Simulation summary

Compound  Symmetry  Case  Theory  Remark  Result
NBN adsorbate on Ru(0001)  -  -  r2SCAN+rVV10//rev-vdW-DF2  the same calculation in rev-vdW-DF2 missed its lab check  formation energy referenced to gas-phase NH3, BH3 and H2 -1.10 eV
COH adsorbed on Si-terminated MnP-type RhSi(011) (axes b < a < c)  -  -  optB88-vdW//rev-vdW-DF2  the same calculation in rev-vdW-DF2 missed its lab check  formation energy referenced to gas-phase CH4, H2O and H2 2.55 eV
molybdenum growth via MoCl5(gas) + 5/3 (CH3)3CNH2(gas) → Mo(solid) + 5/3 CH3C(CH2)CH3(gas) + 5/6 N2(gas) + 5 HCl(gas)  -  -  RPBE//rev-vdW-DF2  this method missed its lab check, putting depositions too far uphill  electronic reaction energy ΔEr 2.41 eV; reaction free energy at 200 °C with each gas at 1 bar -1.47 eV; reaction free energy at 300 °C with each gas at 1 bar -2.15 eV; reaction free energy at 400 °C with each gas at 1 bar -2.82 eV
short-circuited MoN(0001)/Hf0.5Zr0.5O2(001)/MoN(0001) capacitor with a polar Pca2_1 film and N-terminated electrodes  -  8 cation planes thick, ordered alloy, NiAs-type MoN strained to fit the film, abrupt single-domain model, polarization counted from cubic fluorite  RPBE on r2SCAN+rVV10 geometries  the same calculation in r2SCAN+rVV10 missed its lab check; the electrode is strained by up to 8.1%; an electrode reconstructed; includes any change in the interface's bonding  change in electron barrier height on polarisation reversal (pointing away from the electrode minus towards it) -0.37 eV
manganese–tungsten neutral-atom pair in isolation  -  lowest electronic state found, classical scattering by the repulsive part of the potential, Mn striking W at rest, by laboratory energy  scalar-relativistic r2SCAN  not checked against measurements  nuclear stopping cross-section εn at an incident energy of 130 eV 175 eV Å²; nuclear stopping cross-section εn at an incident energy of 390 eV 353 eV Å²; nuclear stopping cross-section εn at an incident energy of 1299 eV 698 eV Å²; nuclear stopping cross-section εn at an incident energy of 3897 eV 1160 eV Å²
bare GaAs(110) surface  -  reaction Al (adatom) + Ga (top layer) → Al (top layer) + Ga (adatom) (an adatom's exchange into the top layer), 1.35 nm² cell  rev-vdW-DF2//r2SCAN+rVV10  not checked against measurements  ΔE_rxn -0.59 eV
B-tantalum pentoxide  -  substitutional bromine on the oxygen site (BrO), on the 4e site with 2 Ta neighbours at a mean 1.91 Å  r2SCAN meta-GGA  -  nearest-neighbour distance dNN of Br (neighbour: O), charge +3 1.85 angstrom; distance of the Br atom from the lattice site, charge +3 0.83 angstrom; nearest-neighbour distance dNN of Br (neighbour: Ta), charge +1 2.51 angstrom; distance of the Br atom from the lattice site, charge +1 0.58 angstrom
MoN  Pnma  interstitial Al  r2SCAN meta-GGA  -  Al Bader charge 2.39 e; μ(Al) 0.0 μ_B; V_rel 14.9 Å³; minimum Al-N distance 1.79 angstrom
a-SiO2 with OH:Si = 1:6 (Si36O75H6 cell)  -  reaction Si-O + HCl → Si-Cl + H-O of one molecule with one Si-O bond, at one 1.64 Å bond picked for a low transition state, with the attacked Si bonded to 4 O, and the leaving O to 2 Si at an angle of 125° to the bond  r2SCAN+rVV10  barely checked against measurements; the glass is a bond-switching model; probably about 0.2 eV too low, to judge by coupled cluster on molecules; the highest of 2 saddles; a higher saddle may lie on the way  E(TS) − E(free molecule) − E(empty glass) 0.63 eV; ΔE‡ relative to the molecule's lowest minimum beside the bond 1.06 eV
bare copper(111)  -  reaction C2H5* + H2O → C2H6 + OH* at a full inhibitor layer of iodoethane (bound by EtI → C2H5* + I*; 2.7 per nm²), 1.48 nm² cell  r2SCAN+rVV10  -  dTS(H–C) of the bond formed in the reaction 1.54 angstrom; O–H separation at the saddle point for the bond that breaks 1.12 angstrom; smallest of the 3 scissile carbon–copper bond distances at the transition state 2.21 angstrom; longest carbon–copper distance in the transition state among the 3 such bonds broken in the reaction 3.14 angstrom; lower limit of the transition-state imaginary frequency 693 cm⁻¹; ΔZPE‡ relative to the separated reactants -0.03 eV
a free-standing (100) film of 6 cation layers cut from monoclinic (P21/c) ZrO2  -  bare  r2SCAN+rVV10  the same calculation in HSE06 missed its lab check; the k-mesh can miss a band edge  ionization energy from the bulk VBM averaged over both surfaces 7.78 eV
polar orthorhombic HfO2 (space group 29) with cation-site Cd at 6.25% and compensating O vacancies on 3.12% of the O sublattice  -  stress-free, one quasi-random Hf30Cd2O62 cell, uniform polarization reversal with oxygen crossing the cation planes, through Pbcm  HSE06 on r2SCAN+rVV10 geometries  -  computed electronic band gap (at the transition state) 4.37 eV
amorphous In-Ga-Zn-O (In:Ga:Zn = 1:3:2)  -  Zn atom (bonded to 4 O; 3.52 Å from the defect) at an O vacancy holding two H (charge 0; as two H on metals; the missing O was bonded to 2 In and 1 Ga; nearest metals In at 1.8 Å, Ga at 1.8 Å, In at 2.3 Å, Ga at 3.1 Å and Ga at 3.2 Å)  LAK on r2SCAN geometries  such values missed their lab check; a learned potential made the glass  nuclear quadrupole coupling constant C_Q of ⁶⁷Zn 15.9 MHz
*CH2NH → *CH2N + *H on the Al/Sc-terminated Al3Sc(111) facet  -  -  r2SCAN+rVV10//rev-vdW-DF2  the same calculation in rev-vdW-DF2 missed its lab check  transition-state energy relative to the adsorbed reactant 1.52 eV; apparent activation energy relative to the gas-phase reactant -0.79 eV
amorphous InGaZnO4 of low density (5.24 g/cm³)  -  O atom (bonded to 2 In, 1 Ga and 1 Zn; 2.87 Å from the defect) at an O vacancy holding two H (charge +2; as one H on metal and a hydroxyl; the missing O was bonded to 2 Ga and 1 Zn; nearest metals Ga at 1.9 Å, Ga at 1.9 Å, Zn at 2.6 Å, In at 3.6 Å and Ga at 3.8 Å)  LAK on r2SCAN geometries  such values missed their lab check; a learned potential made the glass  C_Q (e²qQ/h) of ¹⁷O -2.31 MHz
HfO2(-111) (monoclinic, clean surface)  -  surface Hf atom (bonded to 6 O, and to Cl of the adsorbate; 0.9 Å below the adsorbate-free surface's top heavy atom) beside the adsorbed product of the step MoO2Cl2 → MoO2Cl* + Cl*, coverage 0.76 per nm²  PBEsol ΔSCF on r2SCAN+rVV10 geometries  its lab check passed, but had no case like this; the product may have lower forms; less sure for a transition metal in a compound  Hf 4f7/2 binding energy shift relative to the substrate peak 0.44 eV
cubic purple plague (AuAl2)  Fm-3m  gold on the aluminum site (AuAl)  r2SCAN meta-GGA  -  relaxation volume V_rel calculated with a supercell of 96 lattice sites 4.2 Å³; QTAIM charge of the Au antisite atom -0.72 e
α-Al2O3  R-3c  interstitial C, net spin 0 μB at charge +4 and 1 μB at charge +3, in a metastable form at charge +3  DD-r2SCAN  the same atoms are lower as another defect; an unsure charge correction  (+4/+3) level relative to the valence band maximum 6.98 eV; (+4/+3) level's depth below the conduction band minimum 3.17 eV
Si–N bond-breaking reaction between H2F3⁻ and a cluster mimicking silicon nitride (Si(NH2)3-N(SiH3)2) under aqueous conditions  -  3 further explicit waters, etchant at 1 mol/L, associative path  r2SCAN-D4/SMD//B3LYP-D4  this method missed its lab check; in ωB97M-V/SMD it lies below a neighboring minimum, so is no barrier from that side  ΔG of TS2 vs. separated reactants (H transfer, 25 °C) -11.4 kJ mol⁻¹
P21/c-phase HfO2 with 12.5% of cation sites Al, 6.25% of cation sites Si and 3.12% of O sites vacant to compensate charge  -  stress-free, one quasi-random Hf26Al4Si2O62 cell  r2SCAN meta-GGA  not checked against measurements  computed electronic band gap (counting any defect levels) 4.68 eV
iodine–mercury neutral-atom pair in isolation  -  lowest electronic state found, spin-unrestricted  scalar-relativistic r2SCAN  -  2M_S at R = 1.6 Å 1; 2M_S at R = 1.8 Å 1; 2M_S at R = 2 Å 1; 2M_S at R = 2.2 Å 1; 2M_S at R = 2.4 Å 1; 2M_S at R = 2.6 Å 1
amorphous In-Ga-Zn-O (In:Ga:Zn = 5:1:3)  -  O atom (bonded to 3 In and 1 Zn; 3.77 Å from the defect) at an O vacancy holding one H (charge -1; as H on metal; the missing O was bonded to 1 Ga and 2 Zn; nearest metals In at 1.6 Å, In at 1.8 Å, Zn at 1.9 Å, Zn at 3.5 Å and In at 3.6 Å)  r2SCAN meta-GGA  not checked against measurements; a learned potential made the glass; it may ionize in a larger cell; metals trap two of the electrons, and in HSE06 such forms are almost never as stable as charge +1; without the cell's charged background, about 0.2 eV higher per unit of positive charge; with the core hole its sign may differ  initial-state chemical shift of the O 1s binding energy from its mean in the defect-free film -0.16 eV; defect-induced initial-state shift in the O 1s binding energy of the same atom -0.06 eV
an O vacancy near the interface of amorphous HfO2 on amorphous InGa3Zn2O8  -  0.9 Å into the amorphous HfO2 from interface 2, at a site bonded to 2 Hf + 1 Zn  r2SCAN meta-GGA  one site in one model; shallow levels aren't counted; a lower structure may be missing  stable defect charge from VBM to CBM of amorphous InGa3Zn2O8 2 e
4H-silicon carbide  -  substitutional cadmium on the silicon site (CdSi), on the hexagonal site of Si, net spin 1 μB at charge -1 and 0 μB at charge -2  HISS  such barriers missed their lab check, and real ones can be far lower  classical electron capture barrier at charge -1 from the configuration coordinate diagram 1.39 eV; ΔEb for e⁻ capture (Marcus), initial charge state -1 1.70 eV; Marcus-theory energy barrier to hole capture, initial charge -2 1.05 eV